r2SCAN+rVV10 with HSE06 band edges predicts that Mn on As's site in As2TeSe2 (C2/m) (site 4i at 0.3 0 0.86, in the growth that favours it most) (remark: further charges may be stable) has an energy of formation for net charge +1 with the electron chemical potential at the VBM of 0.08 eV, an energy of formation for net charge 0 with the electron chemical potential at the VBM of 0.32 eV and an energy of formation for net charge -1 with the electron chemical potential at the VBM of 0.68 eV.
r2SCAN with HSE06 band edges gives F on S's site in KHfS2F (P21/m) (site 2e at 0.66 0.25 0.37, in the growth that favours it most) (remark: further charges may be stable) an energy of formation for net charge 0 with the electron chemical potential at the VBM of 1.00 eV.
r2SCAN with HSE06 band edges predicts that a native vanadium interstitial in O$_{25}$Ta$_9$V (I$\bar{4}$) (in the growth that favours it most) (remark: further charges may be stable) has an energy of formation for net charge +1 with the electron chemical potential at the VBM of 0.10 eV.
r2SCAN with HSE06 band edges gives a H$_{\mathrm{i}}$ center in HKO$_8$P$_2$Zr (P2/c) (in the growth that favours it most) an energy of formation for net charge -1 with the electron chemical potential at the VBM of 5.58 eV.
r2SCAN with HSE06 band edges gives a W$_{\mathrm{Ga}}$ center in wurtzite GaN (P6$_3$mc) (in the growth that favours it most) (remark: further charges may be stable) an energy of formation for net charge +2 with the electron chemical potential at the VBM of -1.30 eV and an energy of formation for net charge +1 with the electron chemical potential at the VBM of 0.68 eV.
r2SCAN with HSE06 band edges predicts that antisite bismuth on the aluminum sublattice in rhombohedral perovskite AlBiO₃ (in the growth that favours it most) (remark: further charges may be stable) has an energy of formation for net charge +2 with the electron chemical potential at the VBM of -1.48 eV and an energy of formation for net charge +1 with the electron chemical potential at the VBM of 1.07 eV.
r2SCAN+rVV10 with HSE06 band edges gives a Gd$_{\mathrm{Tm}}$ center in CsSe$_3$TmZn (Cmcm) (in the growth that favours it most) an energy of formation for net charge 0 with the electron chemical potential at the VBM of -0.01 eV.
r2SCAN with HSE06 band edges gives a Mn$_{\mathrm{Rh}}$ center in Rh$_2$Se$_4$Zn (Fd$\bar{3}$m) (in the growth that favours it most) an energy of formation for net charge +1 with the electron chemical potential at the VBM of -0.06 eV, an energy of formation for net charge 0 with the electron chemical potential at the VBM of 0.53 eV and an energy of formation for net charge -1 with the electron chemical potential at the VBM of 1.43 eV.
r2SCAN with HSE06 band edges gives a Hf$_{\mathrm{Ti}}$ center in CaHfO$_7$Ti$_2$ (P$\bar{1}$) (site 2i at 0.08 0.48 0.25, in the growth that favours it most) (remark: further charges may be stable) an energy of formation for net charge 0 with the electron chemical potential at the VBM of 0.43 eV.
r2SCAN with HSE06 band edges predicts that a Cl$_{\mathrm{O}}$ center in O$_4$Rh$_2$Zn (Fd$\bar{3}$m) (in the growth that favours it most) has an energy of formation for net charge +1 with the electron chemical potential at the VBM of 0.56 eV.
r2SCAN with HSE06 band edges gives substitutional vanadium on the Sb site in FO$_2$Sb (Cc) (in equilibrium with the phases into which the crystal would decompose) an energy of formation for net charge 0 with the electron chemical potential at the VBM of 0.25 eV.
r2SCAN with HSE06 band edges gives a Gd$_{\mathrm{Li}}$ center in ferroelectric LiO$_3$Ta (R3c) (in the growth that favours it most) (remark: further charges may be stable) an energy of formation for net charge +2 with the electron chemical potential at the VBM of -7.21 eV and an energy of formation for net charge +1 with the electron chemical potential at the VBM of -2.33 eV.
r2SCAN with HSE06 band edges predicts that a Co$_{\mathrm{Ta}}$ center in O$_5$TaV (P2$_1$/c) (site 4e at 0.06 0.25 0.36, in the growth that favours it most) has an energy of formation for net charge +2 with the electron chemical potential at the VBM of 1.21 eV.
r2SCAN+rVV10 with HSE06 band edges gives a Mn$_{\mathrm{Ga}}$ center in ordered Ga$_{0.8}$Al$_{0.2}$Sb (R3m) (site 3a at 0 0 0.2, in the growth that favours it most) an energy of formation for net charge 0 with the electron chemical potential at the VBM of 1.12 eV and an energy of formation for net charge -1 with the electron chemical potential at the VBM of 1.14 eV.
r2SCAN with HSE06 band edges predicts that a Bi$_{\mathrm{i}}$ center in BaBi$_2$O$_6$ (P$\bar{3}$1m) (in equilibrium with the phases into which the crystal would decompose) has an energy of formation for net charge +1 with the electron chemical potential at the VBM of 0.16 eV.
r2SCAN with HSE06 band edges gives an Al$_{\mathrm{Ti}}$ center in tetragonal O$_4$TiZn$_2$ (in the growth that favours it most) an energy of formation for net charge 0 with the electron chemical potential at the VBM of 1.61 eV.
r2SCAN with HSE06 band edges predicts that a La$_{\mathrm{Ba}}$ center in Ba$_4$O$_{10}$Ti$_3$ (Fmm2) (site 8c at 0 0.07 0, in the growth that favours it most) (remark: further charges may be stable) has an energy of formation for net charge +1 with the electron chemical potential at the VBM of -3.39 eV.
r2SCAN with HSE06 band edges gives a Ti$_{\mathrm{Sc}}$ center in cubic F$_3$Sc (in the growth that favours it most) an energy of formation for net charge 0 with the electron chemical potential at the VBM of 0.09 eV.
r2SCAN with HSE06 band edges gives a Ni$_{\mathrm{Be}}$ center in BaBe$_2$O$_7$Si$_2$ (Pmn2$_1$) (in the growth that favours it most) an energy of formation for net charge +2 with the electron chemical potential at the VBM of -1.30 eV and an energy of formation for net charge +1 with the electron chemical potential at the VBM of -1.18 eV.
r2SCAN with HSE06 band edges predicts that a Ca$_{\mathrm{i}}$ center in ordered Sr$_{0.75}$Ca$_{0.25}$O (Cmmm) (in the growth that favours it most) (remark: further charges may be stable) has an energy of formation for net charge +1 with the electron chemical potential at the VBM of 1.61 eV.
r2SCAN with HSE06 band edges gives a Sn$_{\mathrm{Sb}}$ center in O$_2$Sb$_2$Se$_3$Sr$_2$ (C2/m) (in the growth that favours it most) (remark: By its imaginary polar vibration the perfect crystal would distort at 0 K, and these numbers are for the undistorted form) an energy of formation for net charge 0 with the electron chemical potential at the VBM of 0.62 eV and an energy of formation for net charge -1 with the electron chemical potential at the VBM of 0.62 eV.
r2SCAN with HSE06 band edges predicts that a Zr$_{\mathrm{Hf}}$ center in rutile HfO$_2$ (in the growth that favours it most) (remark: further charges may be stable) has an energy of formation for net charge 0 with the electron chemical potential at the VBM of 0.19 eV, an energy of formation for net charge -1 with the electron chemical potential at the VBM of 5.47 eV, an energy of formation for net charge -2 with the electron chemical potential at the VBM of 10.69 eV, an energy of formation for net charge -3 with the electron chemical potential at the VBM of 16.67 eV and an energy of formation for net charge -4 with the electron chemical potential at the VBM of 21.46 eV.
r2SCAN+rVV10 with HSE06 band edges predicts that a Ge$_{\mathrm{N}}$ center in Ba$_2$GaGeN (P2$_1$/m) (in the growth that favours it most) has an energy of formation for net charge 0 with the electron chemical potential at the VBM of 1.89 eV and an energy of formation for net charge -1 with the electron chemical potential at the VBM of 2.24 eV.
r2SCAN with HSE06 band edges gives Al on Ge's site in Hf3GeO8 (P-43m) (in the growth that favours it most) an energy of formation for net charge 0 with the electron chemical potential at the VBM of 1.95 eV and an energy of formation for net charge -1 with the electron chemical potential at the VBM of 2.93 eV.
r2SCAN with HSE06 band edges gives W on Bi's site in BaBiSbO6 (P-31c) (in equilibrium with the phases into which the crystal would decompose) an energy of formation for net charge +1 with the electron chemical potential at the VBM of -0.91 eV.
r2SCAN with HSE06 band edges predicts that a Ga$_{\mathrm{i}}$ center in GaN$_4$PZn$_2$ (I$\bar{4}$) (in equilibrium with the phases into which the crystal would decompose) has an energy of formation for net charge +3 with the electron chemical potential at the VBM of -0.33 eV, an energy of formation for net charge +2 with the electron chemical potential at the VBM of 1.98 eV and an energy of formation for net charge -1 with the electron chemical potential at the VBM of 11.00 eV.
r2SCAN with HSE06 band edges predicts that interstitial Ba in hexagonal BaAl2O4 (P63) (in the growth that favours it most) (remark: further charges may be stable) has an energy of formation for net charge +1 with the electron chemical potential at the VBM of -2.01 eV.
r2SCAN with HSE06 band edges predicts that Sb on Sn's site in cubic BaSnO3 (Pm-3m) (in the growth that favours it most) (remark: further charges may be stable; Its formation energy is below zero at every Fermi level, so either the crystal takes up this defect in bulk, or a competing phase that would limit it isn't listed) has an energy of formation for net charge 0 with the electron chemical potential at the VBM of -0.31 eV.
r2SCAN with HSE06 band edges gives a Gd$_{\mathrm{Bi}}$ center in Bi$_6$MgO$_{16}$S$_2$ (C2) (site 4c at 0.02 0 0.69, in the growth that favours it most) (remark: further charges may be stable) an energy of formation for net charge 0 with the electron chemical potential at the VBM of 0.33 eV.
r2SCAN with HSE06 band edges predicts that a La$_{\mathrm{Ba}}$ center in AlB$_3$Ba$_3$O$_9$ (R$\bar{3}$) (in the growth that favours it most) (remark: further charges may be stable) has an energy of formation for net charge +1 with the electron chemical potential at the VBM of -2.94 eV.
r2SCAN with HSE06 band edges predicts that a v$_{\mathrm{O}}$ center in orthorhombic InO$_4$V (site 8f at 0 0.25 0.05, in the growth that favours it most) has an energy of formation for net charge +2 with the electron chemical potential at the VBM of -3.20 eV.
r2SCAN with HSE06 band edges predicts that a Sb$_{\mathrm{Ge}}$ center in erbium pyrogermanate (Er$_2$Ge$_2$O$_7$) (in the growth that favours it most) (remark: further charges may be stable) has an energy of formation for net charge +1 with the electron chemical potential at the VBM of -2.02 eV, an energy of formation for net charge 0 with the electron chemical potential at the VBM of 1.76 eV and an energy of formation for net charge -1 with the electron chemical potential at the VBM of 5.41 eV.